Simulation summary

* monoclinic sodium tripolyphosphate (C2/c): r2SCAN+rVV10 self-trapped hole level depth 2.66 eV, self-trapped hole (STH) binding energy 1.114 eV
* Pb7Ni8ZrI8O48 (C2): HSE atomic volume 13.3 Å³/atom
* (11-2) monoclinic Co₄RuAl surface (C2/m): RPBE ΔE_O (RPBE) -0.243 eV
* rhombohedral AlGeSe (R-3m): r2SCAN+D4 calculated density 4.07 g/cm3, decomposition energy (negative if stable) 12 meV atom⁻¹
* pirquitasite (silver zinc tin sulfide) (I-4): HSE theoretical minimum vertical gap between the valence and conduction bands 1.69 eV, theoretical band gap in the presence of spin-orbit coupling 1.68 eV, calculated density 4.71 g/cm3, decomposition energy (negative if stable) -18 meV atom⁻¹ [experimental value: density 4.822 g/cm³ (pirquitasite, calculated from X-ray cell, X-ray diffraction)]
* cubic Bi₁₂SnO₂₀ (I23), point defect Clᵢ: the study of a defect (r2SCAN, against HSE06's band edges) E_f(defect) at EF = (EV + EC)/2 for the most favorable chemical potentials 2.66 eV, interstitial formation energy at mid-gap (elemental reference) 0.91 eV
* monoclinic ScAl₃N₄ (Cm), point defect Hg_{Al}: the study of a defect (r2SCAN, against HSE06's band edges) E_f(defect) at EF = (EV + EC)/2 for the most favorable chemical potentials 3.38 eV
* rhombohedral Fe₂Co₂Al (R-3m): r²SCAN magnetic moment per atom 1.58 Bohr magnetons per atom
* InGeSe3 (P-31m): HSE06 with spin-orbit coupling theoretical energy gap 1.38 eV
* tetragonal AuGa₅Te₈ (P-42m): r2SCAN+rVV10 calculated density 6.09 g/cm3, decomposition energy (negative if stable) 8 meV atom⁻¹, cohesive energy of the solid 3.10 eV/atom
* β-PbO (Pbcm), Li on Pb's site: the study of a defect (r2SCAN+rVV10, against HSE06's band edges, with one trapped carrier's self-interaction removed) E_f(defect) at EF = (EV + EC)/2 for the most favorable chemical potentials 0.61 eV
* monoclinic Li₄Ni₃Sn(PO₄)₄ (Pm): r2SCAN+U calculated density 3.88 g/cm3, decomposition energy (negative if stable) 57 meV atom⁻¹
* tetragonal RbNbSBr₄ (P4/n): r²SCAN shear modulus μ 5 GPa, Young's modulus 13 GPa
* tetragonal Ba₂Al₇Si (P-4m2): r²SCAN current spin polarisation (positive for majority spin) 0.00 %, ωp,min over all directions 1.36 eV, intraband plasma frequency maximised over crystal directions 5.04 eV, electron mean free path–resistivity product λρ_0 24.6 10⁻¹⁶ Ω m², resistivity × electron MFP, best axis 17.4 10⁻¹⁶ Ω m², ρ0λ along the worst transport axis 143.3 10⁻¹⁶ Ω m²
* rhombohedral GdBiTe₃ (R-3m): r2SCAN+rVV10 E_f -0.91 eV/atom
* calcium ferrite-type CaAl2O4 (Pnma): DD-RSH-CAM theoretical energy gap 8.78 eV